First-principles data

Q: What does DFT (PBEsol) give for orthorhombic PdTl2F3Br (No. 38)?
A: The hole mass (harmonic mean over directions) is 0.869 m_e.